DFT results

1. TiZrWN3 (P-6): r²SCAN phonon-limited resistivity at 300 K 43.2 μΩ cm
2. TiPdSi (#187): PBEsol phonon-limited resistivity at 300 K 27.6 μΩ cm
3. YTaB4 (#191), constrained to the YVB4 lattice: PBEsol phonon-limited resistivity at 300 K 6.0 μΩ cm
4. SrMgIn2Al (#119): PBEsol phonon-limited resistivity at 300 K 17.3 μΩ cm